DFT results

formula  symmetry  case  theory  remark  formation energy [eV]
hafnium rhodium carbide Hf2Rh6C  Fm-3m, No. 225  neutral interstitial O atom (O_i), 36-atom cell, from the pure elements  DFT-LDA  doubtful: it includes the strain energy of another functional's geometry  -0.75
Ti2CrRh  P4/mmm  neutral Cr vacancy, 32-atom cell, from the pure elements  DFT (PBEsol)  -  1.96
La6As2SeS3  C2/m  neutral S vacancy (site 1 of 2), 36-atom cell, from the pure elements  DFT (PBEsol)  -  5.03
Pd4Ga3Ge  R3  neutral B interstitial, 32-atom cell, from the pure elements  HSE06 hybrid DFT  doubtful: it includes the strain energy of another functional's geometry  3.11